Calculated properties

aqueous species In(C9H6NO)(H2O)4²⁺, octahedral, singlet, ligand bound by 1 phenolic O and 1 ring N; ligand, in any protonation state: 8-hydroxyquinolinate
functional: B3LYP-D4/C-PCM with 12 explicit outer waters
mean bond length from In to the ligand's phenolic O: 2.180 Å
⟨r(In–N_ring)⟩: 2.232 Å
average In–OH₂ bond length: 2.202 Å
H-bond count with outer waters (solute as donor): 8
number of H-bonds accepted by the solute from the outer waters: 2

aqueous species In(C6H5O2)(H2O)5²⁺, octahedral, singlet, ligand bound by 1 phenolic O, protonated at phenolic O; ligand, in any protonation state: catecholate
functional: B3LYP-D4/C-PCM with 12 explicit outer waters
mean bond length from In to the ligand's phenolic O: 2.111 Å
average In–OH₂ bond length: 2.215 Å
H-bond count with outer waters (solute as donor): 10
number of H-bonds accepted by the solute from the outer waters: 4